Task: estimate the optB88-vdW result for a two-dimensional structure of BiSb<sub>5</sub>Se<sub>9</sub> (remark: doubtful: the cell and its end members may not have kept one structure).
Answer: energy of mixing from Bi2Se3 and Sb2Se3 as such sheets -0.614 meV/atom

Q: What does HSE06+D3(BJ) give for a two-dimensional structure of Bi<sub>2</sub>Sb<sub>4</sub>Se<sub>9</sub> (remark: doubtful: it includes the strain energy of another functional's geometry)?
A: The energy of mixing from Bi2Se3 and Sb2Se3 as such sheets is -3.205 meV/atom.